Calculated properties

- MnGa (P2_1, #4): DFT-r2SCAN volume 14.9 Å^3/atom
- KLuGe2O6 (C2/c, #15): r2SCAN+rVV10 volume 13.8 Å^3/atom
- HfTiO4 (P-1, #2): DFT-r2SCAN volume 10.8 Å^3/atom
- CaLa4N4 (I4/m, #87): r2SCAN+rVV10 volume 20.1 Å^3/atom